DFT results

[r2SCAN] Al7Ag2Y3 (R-3m, rhombohedral), V_Ag^0, Ag-rich: defect formation energy = 1.0 eV
[r2SCAN] orthorhombic Y2TiO5 (Pnma), neutral Y vacancy, site 4c at 0.14 0.25 0.56, Y-rich: defect formation energy = 14.1 eV
[r2SCAN] Rb2CsSiF7 (P4/mbm, tetragonal), V_F^0, 2b position, fractional coordinates (0, 0, 0.5), fluorine-rich conditions: defect formation energy = 6.4 eV
[r²SCAN+U] MoSn2O6 (P42/mnm, tetragonal), V_Sn^0, Sn-rich: defect formation energy = 4.5 eV
[r2SCAN] AgHf2 (I4/mmm, tetragonal), V_Ag^0, Ag-rich: defect formation energy = 1.6 eV
[r2SCAN] ZrMnSi (Pnma), neutral Zr vacancy, Zr-rich: defect formation energy = 4.3 eV
[r²SCAN+rVV10] zinc-blende CdTe (F-43m), neutral Cd vacancy, Cd-rich: defect formation energy = 2.8 eV
[r²SCAN+rVV10] AgBaAs (P63/mmc, hexagonal), V_Ag^0, Ag-rich: defect formation energy = 0.2 eV
[r2SCAN] Fe3Ge (Pm-3m, cubic), V_Fe^0, Fe-rich: defect formation energy = 1.4 eV
[r2SCAN] theta-alumina, V_O^0, Wyckoff 4i, x = 0.5, y = 0, z = 0.76, oxygen-rich growth: defect formation energy = 6.8 eV
[r²SCAN+rVV10] ordered InAs0.5P0.5 (I-42d, tetragonal), V_As^0, As-rich: defect formation energy = 3.1 eV
[r2SCAN] LaLuO3 (Pnma), neutral La vacancy, La-rich: defect formation energy = 12.4 eV
[r2SCAN] ordered Hf0.5Zr0.5O2 (P-4m2, tetragonal), V_Hf^0, Hf-rich: defect formation energy = 15.1 eV
[r2SCAN] Ca11Al14O32 (C2), neutral Al vacancy, site 4c at 0.23 0.88 0.21, Al-rich: defect formation energy = 11.4 eV
[r2SCAN] Al4Ni3 (Ia-3d, cubic), V_Al^0, 48f position, fractional coordinates 0.01, 0, 0.25, aluminum-rich environment: defect formation energy = 2.6 eV
[r2SCAN] ZnCr2Se4 (Fd-3m), neutral Zn vacancy, Zn-rich: defect formation energy = 2.4 eV